{"formula": "NaZr₂VF₁₁", "sg": "C2/m", "xc": "r²SCAN+U", "density [g/cm³]": 3.55, "energy above competing phases [meV/atom]": -6}